Au₂InLi₄Sn (space group No. 160) by MACE-MPA-0 (machine-learned potential) => V/N 17.4 Å3/atom